Simulation summary

hydroxylated monoclinic HfO2(-111), with 2.3 terminal OH and 2.3 bridging OH per nm², Br atom (bonded to Si, and to Hf of the surface; one of 2 alike) of intact adsorbed SiBr4, coverage 0.76 per nm² / r²SCAN ΔSCF on r²SCAN+rVV10 geometries (remark: not checked against measurements; partly dissociated, with a bond stretched by over 18%; at best metastable, as a reacted form is lower) / Br 3d5/2 BE shift (reference: Br attached to Si in SiBr$_{4}$ vapor) -2.45 eV / ΔBE_initial(Br 3d5/2) vs. Br bonded to Si in SiBr$_{4}$(g) -1.01 eV / core-hole screening part of the Br 3d5/2 CLS relative to Br bonded to Si in an isolated SiBr$_{4}$ molecule -1.44 eV